First-principles data

Crystal	Symmetry	Theory	Result
B3 O6 Sb1	P63	r2SCAN+rVV10	volume 16.8 Å³ per atom
(101)-oriented Co2 Fe1 Ti1 surface	P4/mmm	r²SCAN	surface energy 2.72 J/m²